{"compound": "Lu2CuO4", "space_group": "I4/mmm", "method": "r²SCAN", "formation enthalpy [eV atom⁻¹]": -2.90}
{"compound": "AgRhF6", "space_group": "P-1", "method": "r²SCAN", "atomic volume [A^3/atom]": 13.5}
{"compound": "Sr2UF8", "space_group": "I4/mmm", "method": "r2SCAN+U", "remark": "the magnetic order is undecided", "maximum local magnetic moment [Bohr magnetons]": 1.72, "saturation magnetization [T]": 0.12, "E(lowest non-FM order) − E(FM) [meV per magnetic atom]": 0.0}
{"compound": "CdSb", "space_group": "Fm-3m", "method": "r2SCAN+rVV10", "theoretical band gap Eg [eV]": 0.00, "measured": "CdSb (Pbca): band gap = 0.5 eV"}